Calculations on the (110) surface of Pd4NiIn5 (P4/mmm) (4.5 Å film) with DFT (LDA) yield a work function φ of 4.67 eV.

With DFT (PBEsol), we obtain for a neutral Pt monovacancy (VPt) in tetragonal NbRu2Pt (P4/mmm, #123) (32-atom cell) an electronic density of states near the Fermi level (within about 0.4 eV) of 0.816 states/eV per atom.

Calculations on the (10-11) surface of Ti7Co6 (R-3m) (4.2 Å film) with DFT (PBEsol) yield a total magnetic moment per atom of 0.24 Bohr magnetons per atom.

Calculations on a neutral Sr vacancy (site 3 of 3) in Sr5Ca2 (C2/m) (28-atom cell) with hybrid DFT (HSE06) yield an electronic density of states near the Fermi level (within about 0.4 eV) of 1.035 states/eV per atom.

With r²SCAN+SOC, we obtain for the (10-10) surface of Ti2InN (P63/mmc) (7.9 Å film) an electronic density of states near the Fermi level (within about 0.2 eV) of 0.851 states/eV per atom.

Calculations on SrAs2Se3S (P1) with DFT (r2SCAN) yield a calculated band gap of 1.31 eV.

Calculations on a (010)-oriented monoclinic Zn3SSe2 surface (Cc, #9) (17.6 Å film) with r²SCAN+D3(BJ)+SOC (remark: doubtful: it includes the strain energy of another functional's geometry) yield a surface energy of 0.62 J m-2.

With DFT (PBEsol), we obtain for MgAl2Te4 (C2) a harmonic average of the effective mass of holes over crystal directions of 0.374 m0.

With PET-MAD-S 1.6 (machine-learned potential), we obtain for triclinic Sc8TiC6 (P1, #1) (close pair) (remark: doubtful: the cell, or its vacuum, may be too small for this result) an E(pair) − E(isolated defects) of 0.023 eV.

With DFT (r2SCAN), we obtain for a (100)-oriented tetragonal LaIrSbO surface (P4/nmm, #129) (10.5 Å film) a calculated band gap of 0.00 eV.

With DFT (PBEsol), we obtain for Sb substituting for P (SbP) (next to 3 B) in rhombohedral Al2B3P4As (R3m, #160) (1 in 16) a calculated widest band gap in the vicinity of the Fermi level of 0.294 eV and a calculated energy separation between the highest filled and lowest empty states of 0.294 eV.

With MACE-MPA-0 (machine-learned potential), we obtain for a (110)-oriented orthorhombic CoCuInBi surface (Pmc21, #26) (6.4 Å film) a surface energy of 0.37 J m-2.